formula, symmetry, case, theory, result
Hf6C3N2O, P-1, -, r2SCAN+SOC, electronic density of states near the Fermi level (within about 0.4 eV) 0.222 states/eV per atom
tetragonal Pt2CaO4, P42/mmc, -, PBEsol, electronic density of states near the Fermi level (within about 0.4 eV) 0.611 states/eV per atom
Pt3Al, I4/mcm, "Mg substituting for Al, 1 in 8", HSE06, electronic density of states near the Fermi level (within about 0.4 eV) 0.426 states/eV per atom
trigonal Zr5Te6, P-3m1, "Y atom occupying a Zr lattice site (site 1 of 4), sublattice concentration 1/15", GAM, electronic density of states near the Fermi level (within about 0.4 eV) 0.628 states/eV per atom
rock-salt scandium monophosphide, Fm-3m, "neutral P vacancy, 32-site supercell", r²SCAN, electronic density of states near the Fermi level (within about 0.4 eV) 0.218 states/eV per atom
Ni4AlGe, Pmc21, "Tl substituting for Al, 1 in 4", WC, electronic density of states near the Fermi level (within about 0.4 eV) 0.561 states/eV per atom
monoclinic SnNiZr10Sb4, C2, "neutral Ni antisite on the Zr site (6-fold site), 32-site supercell", r2SCAN-L, electronic density of states near the Fermi level (within about 0.4 eV) 0.930 states/eV per atom
orthorhombic SnGa2Sr5, Fmmm, "neutral Sr vacancy (8-fold site), 32-site supercell", LDA, electronic density of states near the Fermi level (within about 0.4 eV) 0.766 states/eV per atom
tetragonal Al3GaZn4La2, P-4m2, "neutral Zn antisite on the La site, 30-site supercell", r²SCAN, electronic density of states near the Fermi level (within about 0.4 eV) 0.309 states/eV per atom
tetragonal palladous bromide, P42/mnm, -, TM, electronic density of states near the Fermi level (within about 0.4 eV) 0.525 states/eV per atom
tetragonal Sn3Pt12Ti, P4/mmm, "Zn atom occupying a Sn lattice site (site 1 of 2), sublattice concentration 1/6", PBEsol, electronic density of states near the Fermi level (within about 0.4 eV) 0.424 states/eV per atom
cubic Ni4TiMg, F-43m, -, optB88-vdW, electronic density of states near the Fermi level (within about 0.4 eV) 0.837 states/eV per atom
rhombohedral Pd20Te7, R-3, -, LDA, electronic density of states near the Fermi level (within about 0.4 eV) 0.457 states/eV per atom
monoclinic Co2Mn5, C2/c, -, SOGGA, electronic density of states near the Fermi level (within about 0.4 eV) 1.188 states/eV per atom
trigonal Ni6Pt3Co5, P3m1, "Cu atom occupying a Ni lattice site (site 6 of 6), 16.7% Cu doping", LDA, electronic density of states near the Fermi level (within about 0.4 eV) 1.181 states/eV per atom; degree of spin polarisation around EF -58.01 %; total spin magnetic moment of the cell 12.03 Bohr magnetons; largest local magnetic moment (spin contribution) 1.764 Bohr magnetons
orthorhombic MoNb2TaS8, Pmm2, "neutral Nb interstitial, 24-site supercell", r2SCAN+D3(BJ), electronic density of states near the Fermi level (within about 0.4 eV) 0.213 states/eV per atom